Calculated properties

Within r2SCAN+rVV10, O2 adsorbed on hydroxylated β-Ga2O3(010) with 5.8 terminal OH and 5.8 bridging OH per nm² (non-dissociative adsorption, θ = 0.73 nm⁻²) is found to have a minimum nonbonded O(ads)···Ga(surf) distance of 2.87 Å and a largest O-O bond length change upon adsorption of 0.001 Å.